Simulation summary

AsBeLiO3 (P2_1)
functional: HSE06
magnetization M: 0.00 Bohr magnetons per atom